Simulation summary

We ran HISS on an In dangling bond (backed by two As and two O) with added F near the interface of Al2O3 on In-terminated InAs(001) (1.0 Å below interface 1 on the InAs side, top Al2O3/cation-terminated InAs(001) interface) (remark: one site in one model; the site was built around H, so may be tight; a lower structure may be missing; the passivant also bonds to other atoms; not checked against measurements) and found that its energy change upon passivation, with atoms supplied by or released as F2 molecules and the Fermi energy at the center of the InAs bandgap (negative when exothermic) is -2.73 eV and its passivation reaction energy (negative if exothermic) from HF, releasing 1/2 H2, Fermi level at mid-gap of InAs is 0.31 eV.